First-principles data

| crystal | space group | case | theory | result |
|---|---|---|---|---|
| tetragonal BaMgGa$_3$ | I$\bar{4}$m2, tetragonal | - | r²SCAN | formation energy from the elements -0.45 eV atom⁻¹ |
| tetragonal La$_6$SnSb | P4/mmm, tetragonal | - | r²SCAN+SOC | average DOS within approximately ±0.4 eV of the Fermi level 1.159 states/eV per atom |
| (010) monoclinic Ca$_2$CuGe$_2$ surface | C2/m, monoclinic | 4.3 Å thick film | HSE | average DOS within approximately ±0.2 eV of the Fermi level 0.545 states/eV per atom |
| (100) tetragonal CrRh$_8$ surface | I4/mmm, tetragonal | 8.0 Å thick film | rev-vdW-DF2 | average DOS within approximately ±0.2 eV of the Fermi level 1.262 states/eV per atom |